monoclinic (P21/c) ZrO2 with Sn on 6.25% of the cation sites, clamped to the polar phase's (001) plane at -2% biaxial strain, in its own lowest orientation, one quasi-random Zr30Sn2O64 cell by r²SCAN+rVV10 => Bader charge of Sn (average) 2.62 e, Bader charge of Zr (average) 2.68 e, Bader charge of O (average) -1.34 e